Computed values

Fr2ZnSe2 (francium zinc selenide) (Ibam); r²SCAN+rVV10; field gradient Vzz (Se): -12.7 ×10²¹ V/m²; field gradient's asymmetry (Se): 0.32